First-principles data

The reaction O-Zr(MeCp)2(OMe)* + NH3 → O-Zr(MeCp)2(NH2)* + MeOH (co-reactant's ligand exchange; following O-H* + Zr(MeCp)2Me(OMe) → O-Zr(MeCp)2(OMe)* + CH4; the grafted Zr is bonded to one O of the surface) on α-cristobalite SiO$_{2}$(101) with a single-silanol density of 4.9 nm⁻² (1.63 nm² cell) was studied in HSE06-D3(BJ)//r²SCAN+rVV10 (remark: r2SCAN+rVV10 missed its lab check on barriers), where its E$_{act}$ (adsorbed reactants → TS) equals 0.68 eV, its saddle-point energy relative to the reactant asymptote equals 0.16 eV, its activation energy of the back reaction from an intermediate equals 0.52 eV and its overall barrier E$_{b}$ (biggest climb from any state to a downstream state, up to and including desorption) equals 1.24 eV.
The etch step CHF3(g) → CF2 (on 2 Si) + F (on 1 Si) + H (on 1 Si), with the surface's Si-Si parted (CHF3 breaking its C-F bond) on bare silicon (111) surface, 2×2 adatom–rest-atom reconstruction (1.54 nm² cell) was studied in RPBE//r²SCAN+rVV10 (remark: not checked against measurements), where its E(TS) − E(adsorbed state) equals 0.99 eV, its saddle-point energy relative to the separated reactants equals 1.06 eV, its E$_{a}$,rev equals 3.23 eV and its overall energy barrier (largest energy rise from any state to any later state) equals 1.06 eV.
The etch step (*Ge)GeH(OH)2 → *GeH + Ge(OH)2(g) (Ge(OH)2 leaving) on Ge(111), with one H on each top Ge atom (1.25 nm² cell) was studied in HSE06-D3(BJ)//r²SCAN+rVV10 with a ωB97M-V cluster correction (remark: r2SCAN+rVV10 missed its lab check on barriers), where its ΔE‡ equals 2.05 eV and its E$_{a}$,rev (from adsorbed products) equals 1.49 eV.